Calculated properties

Task: estimate the PBE+D3(BJ) result for Ge incorporated on the In sublattice (GeIn) in InSbTe3 [P-1] (1/6 substitution) (remark: doubtful).
Answer: density of states within about 0.4 eV of the Fermi energy 0.303 states/eV per atom

Task: estimate the DFT-PBE result for B incorporated on the C sublattice (BC) (site 1 of 5) in 15R-silicon carbide (1/20 substitution).
Answer: length of lattice vector a 3.101 Å, lattice parameter c 38.23 Å, average nearest-neighbor distance at the 4-coordinate dopant site 1.954 Å and atomic volume change ΔΩ/Ω0 1.101 %

Q: What does DFT (LDA) give for a film with its surfaces parallel to the (111) planes of CoSi2 (cobalt disilicide) (≈12 Å thick, Si → Cu substitution at the outermost Si sites)?
A: The E_vac − EF is 4.80 eV.

Task: estimate the DFT-PBEsol result for the (100) face of SnPb3Se2Te2 [C2/m] (slab thickness = 7.2 Å).
Answer: avg. NN distance rNN 2.937 Å, geometric slab thickness excluding atomic radii 6.117 Å and minimum distance between any two atoms 2.892 Å

Task: estimate the HSE06@PBE result for AlB5N6 [P-62m].
Answer: calculated VBM–CBM gap 5.19 eV

Q: What does SCAN give for Sb4S3Se3 [Pm] (remark: doubtful: it includes the strain energy of another functional's geometry)?
A: The heat of formation is -0.25 eV/atom.

Task: estimate the revTPSS result for Ni substituting for Pt in Ru2Pt [R32] (12.5% Ni).
Answer: density of states within about 0.4 eV of the Fermi energy 1.125 states/eV per atom

Task: estimate the DFT-PBE result for the (11-20) face of hexagonal tungsten trioxide [P6/mmm] (slab thickness = 8.7 Å).
Answer: surface energy per unit area 1.27 J m-2

Q: What does MS2 give for the (11-20) face of PbCdSeTe [R3m] (slab thickness = 8.5 Å) (remark: doubtful: it includes the strain energy of another functional's geometry)?
A: The surface energy per unit area is 0.29 J m-2.

Task: estimate the DFT-r2SCAN result for Ni incorporated on the Ga sublattice (NiGa) in AlGa3P4 [P-43m] (1/12 substitution).
Answer: length of lattice vector a 5.442 Å, average nearest-neighbor distance at the 4-coordinate dopant site 2.267 Å and atomic volume change ΔΩ/Ω0 -0.951 %

Task: estimate the GFN1-xTB (tight binding) result for Si5Ge2C [P-42m].
Answer: density of states within about 0.4 eV of the Fermi energy 0.174 states/eV per atom

Q: What does GFN1-xTB (tight binding) give for Sb substituting for Pt (next to 2 S and 4 Se) in Pt2SSe3 [Pm] (1 in 8)?
A: The density of states within about 0.4 eV of the Fermi energy is 0.310 states/eV per atom.